DFT results

We ran r²SCAN on Li2MnN2H2 (Ibam) and found that its density is 2.73 g/cm^3, its energy relative to competing phases is 37 meV per atom and its cohesive energy is 3.50 eV atom⁻¹.
We ran r2SCAN+rVV10 with independent particles and G0W0's gap, at long wavelengths on Na$_{2}$SrSe$_{2}$ (P$\bar{3}$m1) (gap: G0W0, wavelength: 589, thickness: 500) and found that its long-wavelength refractive index (IPA) is 1.95 and its static birefringence Δn (IPA) is 0.004.
When AgZn2InTe4 (I-42m) is calculated with HSE06, the volume is 31.5 Å3/atom.
We ran r2SCAN+D3 on Cd(OH)$_{2}$ (Cmc2$_{1}$) and found that its E$_{form}$ is -1.14 eV atom⁻¹. As measured, Cd(OH)2 (hexagonal, P-3m1) has a formation enthalpy of -561 kJ/mol (298 K).